First-principles data

formula & space group & method & remark & result \\
\hline
SnP$_4$O$_{12}$ & C2/c & r²SCAN shifted to the HSE06 gap & - & static refractive index n(0) 1.59; high-frequency relative permittivity 2.54; n(589 nm) 1.60; zero-frequency electronic birefringence Δn(0) 0.022; birefringence (λ = 589 nm) 0.022; ν$_d$ 75 \\
Tl2PtBrCl5 & I4mm & r²SCAN+rVV10 shifted to the HSE06 gap & - & static refractive index n(0) 2.20; high-frequency relative permittivity 4.84; n(589 nm) 2.31; zero-frequency electronic birefringence Δn(0) 0.038; birefringence (λ = 589 nm) 0.058; direct absorption onset at α = 1 μm⁻¹ 3.20 eV \\
C$_{22}$H$_{20}$N$_6$O$_{10}$Zn & P-1 & r²SCAN+rVV10 shifted to the HSE06 gap & - & static refractive index n(0) 1.83; high-frequency relative permittivity 3.33; n(589 nm) 1.91; zero-frequency electronic birefringence Δn(0) 0.581; birefringence (λ = 589 nm) 0.719; ν$_d$ 11 \\
C7H4N3OTl & P-1 & r²SCAN+rVV10 shifted to the HSE06 gap & - & static refractive index n(0) 1.99; high-frequency relative permittivity 3.98; n(589 nm) 2.11; zero-frequency electronic birefringence Δn(0) 0.562; birefringence (λ = 589 nm) 0.738; ν$_d$ 9.0 \\
La2Tc2O9 & P-1 & r²SCAN shifted to the HSE06 gap & - & static refractive index n(0) 2.89; high-frequency relative permittivity 8.36; n(589 nm) 2.07; zero-frequency electronic birefringence Δn(0) 1.076; birefringence (λ = 589 nm) 0.989; direct absorption onset at α = 1 μm⁻¹ 1.01 eV \\
Sr3Hf2O7 & Ccce & r²SCAN shifted to the HSE06 gap & - & static refractive index n(0) 1.93; high-frequency relative permittivity 3.71; n(589 nm) 1.96; zero-frequency electronic birefringence Δn(0) 0.027; birefringence (λ = 589 nm) 0.028; ν$_d$ 42 \\
CeK$_3$Cl$_6$ & R-3 & r²SCAN+U shifted to the HSE06 gap & - & static refractive index n(0) 1.49; high-frequency relative permittivity 2.23; n(589 nm) 1.50; zero-frequency electronic birefringence Δn(0) 0.005; birefringence (λ = 589 nm) 0.006; ν$_d$ 62 \\
Ra2PmRuO6 & Fm-3m & r²SCAN shifted to the HSE06 gap & 4f levels left out & static refractive index n(0) 2.27; high-frequency relative permittivity 5.14; n(589 nm) 2.41; direct absorption onset at α = 1 μm⁻¹ 2.88 eV; calculated absorption edge offset above E$_g$ 0.61 eV; direct absorption onset at α = 10 μm⁻¹ 2.99 eV \\
HgInUBr6 & P-31c & r²SCAN+U shifted to the HSE06 gap & - & static refractive index n(0) 2.17; high-frequency relative permittivity 4.72; n(589 nm) 1.77; zero-frequency electronic birefringence Δn(0) 0.129; birefringence (λ = 589 nm) 0.374; direct absorption onset at α = 1 μm⁻¹ 1.38 eV \\
Ru$_2$CaSr$_3$O$_9$ & P2$_1$/c & r²SCAN shifted to the HSE06 gap & - & static refractive index n(0) 2.35; high-frequency relative permittivity 5.50; n(589 nm) 2.55; zero-frequency electronic birefringence Δn(0) 0.006; birefringence (λ = 589 nm) 0.024; direct absorption onset at α = 1 μm⁻¹ 2.76 eV \\
NpScSr$_2$O$_6$ & P2$_1$/c & r²SCAN shifted to the HSE06 gap & - & static refractive index n(0) 1.98; high-frequency relative permittivity 3.91; n(589 nm) 2.02; zero-frequency electronic birefringence Δn(0) 0.023; birefringence (λ = 589 nm) 0.028; ν$_d$ 34 \\
ZnCu$_2$SiTe$_2$S$_2$ & C2 & r²SCAN shifted to the HSE06 gap & - & static refractive index n(0) 2.83; high-frequency relative permittivity 8.00; n(589 nm) 3.22; zero-frequency electronic birefringence Δn(0) 0.124; birefringence (λ = 589 nm) 0.239; direct absorption onset at α = 1 μm⁻¹ 1.88 eV \\
RbNb2PSe10 & Pc & r²SCAN+rVV10 shifted to the HSE06 gap & - & static refractive index n(0) 2.70; high-frequency relative permittivity 7.28; n(589 nm) 2.97; zero-frequency electronic birefringence Δn(0) 0.248; birefringence (λ = 589 nm) 0.349; direct absorption onset at α = 1 μm⁻¹ 1.82 eV \\
CeAgK$_2$Cl$_8$ & P-1 & r²SCAN+rVV10 shifted to the HSE06 gap & - & static refractive index n(0) 1.88; high-frequency relative permittivity 3.52; n(589 nm) 2.02; zero-frequency electronic birefringence Δn(0) 0.198; birefringence (λ = 589 nm) 0.631; direct absorption onset at α = 1 μm⁻¹ 1.66 eV \\
Na8Sb2Se & Immm & r²SCAN+rVV10 shifted to the HSE06 gap & - & static refractive index n(0) 2.61; high-frequency relative permittivity 6.80; n(589 nm) 3.04; zero-frequency electronic birefringence Δn(0) 0.114; birefringence (λ = 589 nm) 0.103; direct absorption onset at α = 1 μm⁻¹ 1.23 eV \\
CaCsP$_3$O$_9$ & Pnma & r²SCAN shifted to the HSE06 gap & - & static refractive index n(0) 1.52; high-frequency relative permittivity 2.30; n(589 nm) 1.53; zero-frequency electronic birefringence Δn(0) 0.021; birefringence (λ = 589 nm) 0.022; ν$_d$ 78 \\